DFT results

PbTi2O5 (Pmmn) / r²SCAN / electron effective mass 1.70 electron masses